As monovacancy near the interface of Al$_2$O$_3$-capped, Ga-terminated GaAs(001), 1.7 Å deep in GaAs, from interface 1 at its cation-terminated top (001) face bordering Al$_2$O$_3$ by r2SCAN (remark: one site in one model; one charge is only metastable; the defect moves or rebonds away from this site; includes a wider rearrangement of the stack; the same calculation in HSE06 missed its lab check) → E(-1/-2) − E$_V$, with E$_V$ of GaAs 1.60 eV, E(-1/-3) − E$_V$, with E$_V$ of GaAs 1.04 eV